Computed values

With Meep, on r2SCAN with the gap of HSE06, we obtain for Ti₂Sc₂O₇ (space group #227) an efficiency of one zone of a flat lens at a wavelength of 365 nm of 85.9 %.

With an index that was given by hand, we obtain for boron subarsenide (B₆As) (gap: HSE06, wavelength: 365, pitch: 164, height: 292) (remark: with an index that was given by hand) an efficiency of one zone of a flat lens at a wavelength of 365 nm of 89 %, a film refractive index at 365 nm of 2.75 and an imaginary refractive index k of the film at 365 nm of 0.00.

Calculations on Ta₇Zr₉Ca₁₆O₄₁N₇ (space group #1) (gap: own, wavelength: 365, pitch: 164, height: 292) with Meep, on r2SCAN yield an efficiency of one zone of a flat lens at a wavelength of 365 nm of 37.7 %.

With Meep, on r2SCAN with the gap of G0W0@r2SCAN, we obtain for Ba₃Si₆O₉N₄ (space group #143) (gap: G0W0, wavelength: 365, pitch: 164, height: 292) an efficiency of one zone of a flat lens at a wavelength of 365 nm of 31 %.

Calculations on GaAlN2 (space group P3m1) with Meep, on r2SCAN with the gap of HSE06 yield an efficiency of one zone of a flat lens at a wavelength of 365 nm of 72.7 %.

Calculations on ZnTlAsO₄ (space group #4) with Meep, on r2SCAN with the gap of HSE06 yield an efficiency of one zone of a flat lens at a wavelength of 365 nm of 54.1 %.

With an index that was given by hand, we obtain for PbZrO4 (space group I41/a) (gap: HSE06, wavelength: 365, pitch: 164, height: 292) (remark: with an index that was given by hand) an efficiency of one zone of a flat lens at a wavelength of 365 nm of 66.8 %, a film refractive index at 365 nm of 2.81 and an imaginary refractive index k of the film at 365 nm of 0.05.

Calculations on Zr₃Ca₅F₂₂ (space group #18) with Meep, on r2SCAN with the gap of HSE06 yield an efficiency of one zone of a flat lens at a wavelength of 365 nm of 19.4 %.

Calculations on La₃SiN₄F (space group #62) (gap: G0W0, wavelength: 365, pitch: 164, height: 292) with Meep, on r2SCAN with the gap of G0W0@r2SCAN yield an efficiency of one zone of a flat lens at a wavelength of 365 nm of 88 %.

Calculations on KAsO₃ (space group #2) with Meep, on r2SCAN with the gap of HSE06 yield an efficiency of one zone of a flat lens at a wavelength of 365 nm of 24.1 %.

Calculations on Al₂MgGeN₄ (space group #121) with Meep, on r2SCAN with the gap of HSE06 yield an efficiency of one zone of a flat lens at a wavelength of 365 nm of 69.2 %.

Calculations on perovskite TaKO₃ with Meep, on r2SCAN with the gap of HSE06 yield an efficiency of one zone of a flat lens at a wavelength of 365 nm of 76.9 %.